HSE06 predicts that the (0001) face of Te<sub>4</sub>W<sub>3</sub> (space group R-3) (7.8 Å film) (remark: doubtful: it includes the strain energy of another functional's geometry) has a surface energy per unit area of 0.70 J m-2.

r2SCAN predicts that the (001) surface of PtSbTe (space group P213) (13.1 Å film) has a surface energy per unit area of 0.39 J m-2.

r²SCAN+SOC predicts that the (001) surface of Pt8Sn (space group I4/mmm) (5.9 Å film) (remark: doubtful: it includes the strain energy of another functional's geometry) has a surface energy per unit area of 1.81 J m-2.

PET-OMAD-S (machine-learned potential) gives the (10-10) face of Cu<sub>2</sub>GaPtSc<sub>4</sub> (space group R-3m) (4.0 Å film) a surface energy per unit area of 1.48 J m-2.